Relaxed structures from a DFT study of Bi on Ge's site next to S on Ge's site in Ge (Fd-3m); at the measured lattice

They can include metastable forms, forms that only their symmetry keeps from distorting, and reference structures, such as a clean host or a free molecule. Many lattices were held, and may come from another functional. Learned potentials proposed many of the starting structures, and made any amorphous part.

A supercell with the defect (1 Bi, 214 Ge and 1 S atoms, charge +1), relaxed in r2SCAN:
216
Lattice="-16.9712 0.0001 0 -0.0001 16.9732 0 0 0 -16.9735" pbc="T T T"
Ge -16.267 0.706 -16.269
Ge -10.612 0.696 -16.264
Ge -4.955 0.71 -16.268
Ge -13.426 3.521 -16.26
Ge -7.768 3.541 -16.264
Ge -2.123 3.528 -16.26
Ge -10.593 6.356 -16.26
Ge -4.927 6.386 -16.262
Ge -13.407 9.18 -16.252
Ge -7.776 9.197 -16.269
Ge -10.6 12.022 -16.261
Ge -4.97 12.053 -16.277
Ge -13.458 14.829 -16.263
Ge -7.781 14.855 -16.268
Ge -2.153 14.875 -16.278
Ge -16.252 6.334 -16.249
Ge -2.117 9.087 -16.16
Ge -16.154 12.02 -16.159
Ge -6.364 2.121 -14.852
Ge -6.36 7.785 -14.858
Ge -3.52 10.657 -14.874
Ge -12.018 13.431 -14.851
Ge -0.755 13.424 -14.877
Ge -14.854 16.264 -14.858
Ge -9.191 16.266 -14.853
Ge -12.014 2.111 -14.846
Ge -0.704 2.117 -14.848
Ge -14.835 4.93 -14.838
Ge -9.18 4.947 -14.846
Ge -3.531 4.946 -14.848
Ge -0.682 7.694 -14.767
Ge -12.001 7.767 -14.839
Ge -14.768 10.577 -14.768
Ge -9.187 10.607 -14.849
Ge -6.377 13.441 -14.841
Ge -3.54 16.281 -14.842
Ge -4.927 9.19 -13.459
Ge -16.263 14.828 -13.461
Ge -13.432 0.695 -13.434
Ge -7.781 0.707 -13.439
Ge -2.121 0.709 -13.43
Ge -16.259 3.52 -13.427
Ge -10.602 3.531 -13.434
Ge -4.953 3.532 -13.438
Ge -2.127 6.311 -13.384
Ge -13.428 6.356 -13.428
Ge -7.767 6.361 -13.433
Ge -16.253 9.176 -13.407
Ge -10.593 9.188 -13.428
Ge -13.387 12.025 -13.386
Ge -7.782 12.02 -13.431
Ge -2.119 12.02 -13.411
Ge -10.607 14.852 -13.441
Ge -4.955 14.854 -13.438
Ge -14.842 2.11 -12.018
Ge -9.19 2.12 -12.022
Ge -3.533 2.126 -12.023
Ge -12.013 4.944 -12.016
Ge -6.357 4.948 -12.021
Ge -0.694 4.92 -11.992
Ge -14.836 7.766 -12.002
Ge -9.18 7.773 -12.019
Ge -3.531 7.776 -12.019
Ge -11.989 10.598 -11.993
Ge -6.349 10.608 -12.035
Ge -0.699 10.601 -12.008
Ge -14.847 13.433 -12.022
Ge -9.196 13.436 -12.025
Ge -3.542 13.446 -12.019
Ge -12.017 16.26 -12.022
Ge -6.366 16.27 -12.025
Ge -0.707 16.252 -12.035
Ge -16.265 0.696 -10.613
Ge -10.608 0.706 -10.608
Ge -4.955 0.712 -10.614
Ge -13.434 3.531 -10.603
Ge -7.779 3.536 -10.608
Ge -2.123 3.523 -10.596
Ge -16.259 6.355 -10.593
Ge -10.602 6.362 -10.603
Ge -4.953 6.366 -10.605
Ge -13.426 9.188 -10.593
Ge -7.768 9.191 -10.613
Ge -2.123 9.188 -10.6
Ge -16.26 12.022 -10.6
Ge -10.595 12.025 -10.596
Ge -4.952 12.022 -10.609
Ge -13.441 14.853 -10.608
Ge -7.786 14.855 -10.616
Ge -2.122 14.852 -10.608
Ge -12.018 2.121 -9.193
Ge -6.364 2.125 -9.197
Ge -0.702 2.122 -9.194
Ge -14.842 4.946 -9.182
Ge -9.19 4.95 -9.192
Ge -3.533 4.951 -9.198
Ge -12.015 7.774 -9.183
Ge -6.364 7.78 -9.193
Ge -0.704 7.776 -9.189
Ge -14.844 10.607 -9.19
Ge -9.189 10.605 -9.195
Ge -3.537 10.609 -9.196
Ge -12.021 13.438 -9.201
Ge -6.373 13.441 -9.207
Ge -0.706 13.441 -9.196
Ge -14.849 16.268 -9.195
Ge -9.193 16.269 -9.197
Ge -3.537 16.277 -9.205
Ge -13.439 0.709 -7.781
Ge -7.783 0.712 -7.784
Ge -2.125 0.719 -7.791
Ge -16.265 3.541 -7.768
Ge -10.608 3.536 -7.779
Ge -4.955 3.542 -7.785
Ge -13.432 6.362 -7.767
Ge -7.781 6.366 -7.779
Ge -2.121 6.357 -7.782
Ge -16.267 9.197 -7.778
Ge -10.612 9.192 -7.768
Ge -4.955 9.196 -7.782
Ge -13.429 12.022 -7.783
Ge -7.791 12.027 -7.791
Ge -2.126 12.026 -7.786
Ge -16.267 14.855 -7.782
Ge -10.616 14.856 -7.787
Ge -4.96 14.86 -7.796
Ge -14.849 2.123 -6.366
Ge -9.194 2.125 -6.367
Ge -3.537 2.133 -6.375
Ge -12.017 4.949 -6.359
Ge -6.366 4.953 -6.369
Ge -0.707 4.963 -6.351
Ge -14.854 7.786 -6.363
Ge -9.191 7.78 -6.365
Ge -3.54 7.77 -6.38
Ge -12.031 10.61 -6.352
Ge -6.384 10.613 -6.387
Ge -0.71 10.615 -6.37
Ge -14.838 13.442 -6.379
Ge -9.203 13.442 -6.378
Ge -3.546 13.449 -6.389
Ge -12.022 16.272 -6.371
Ge -6.369 16.274 -6.373
Ge -0.708 16.288 -6.387
Ge -16.267 0.71 -4.954
Ge -10.616 0.715 -4.955
Ge -4.96 0.724 -4.959
Ge -13.441 3.536 -4.952
Ge -7.786 3.544 -4.954
Ge -2.122 3.535 -4.951
Ge -10.607 6.369 -4.95
Ge -4.955 6.365 -4.954
Ge -7.781 9.196 -4.954
Ge -2.153 9.206 -4.974
Ge -10.606 12.023 -4.952
Ge -16.275 12.053 -4.972
Ge -5 12.056 -4.997
Ge -13.436 14.856 -4.955
Ge -7.798 14.863 -4.962
Ge -2.154 14.899 -4.998
Ge -16.263 6.389 -4.927
Ge -13.458 9.191 -4.928
Ge -3.625 10.609 -3.629
Ge -6.391 13.452 -3.55
Ge -0.705 13.529 -3.628
Ge -12.021 2.129 -3.536
Ge -6.373 2.134 -3.539
Ge -0.706 2.124 -3.54
Ge -14.847 4.95 -3.531
Ge -3.542 4.946 -3.545
Ge -9.196 4.953 -3.535
Ge -12.018 7.779 -3.53
Ge -6.377 7.769 -3.541
Ge -0.756 7.805 -3.523
Ge -9.192 10.61 -3.54
Ge -14.87 10.658 -3.524
Ge -12.014 13.447 -3.546
Ge -14.838 16.281 -3.541
Ge -9.203 16.279 -3.541
Ge -3.546 16.29 -3.548
Ge -4.97 9.205 -2.152
Ge -16.275 14.873 -2.152
Ge -5 14.898 -2.155
Ge -13.429 0.711 -2.121
Ge -7.791 0.719 -2.126
Ge -2.126 0.714 -2.125
Ge -16.26 3.528 -2.121
Ge -10.595 3.524 -2.124
Ge -4.951 3.536 -2.121
Ge -13.387 6.313 -2.124
Ge -2.119 6.339 -2.12
Ge -7.782 6.359 -2.119
Ge -16.154 9.087 -2.118
Ge -10.6 9.189 -2.121
Ge -13.41 12.022 -2.121
Ge -7.785 12.026 -2.125
Ge -10.606 14.854 -2.122
Bi -1.935 11.834 -1.933
Ge -3.52 7.802 -0.756
Ge -14.869 13.425 -0.757
Ge -14.844 2.118 -0.706
Ge -9.189 2.123 -0.704
Ge -3.537 2.124 -0.708
Ge -11.989 4.921 -0.696
Ge -0.699 4.936 -0.7
Ge -6.349 4.963 -0.707
Ge -14.768 7.696 -0.676
Ge -9.187 7.777 -0.706
Ge -12.006 10.602 -0.701
Ge -6.365 10.615 -0.714
Ge -9.193 13.441 -0.708
Ge -3.625 13.53 -0.707
Ge -12.031 16.253 -0.709
Ge -6.384 16.288 -0.712
Ge -0.71 16.271 -0.714
S -0.077 9.975 -0.074
